MgSc₂N (magnesium scandium nitride) (P6₃/mmc); DFT (PBEsol); calculated electronic band gap 0.00 eV
chalcopyrite AgGaS2 (I-42d); r2SCAN0; calculated electronic band gap 3.21 eV [expt.: band gap 2.7 eV]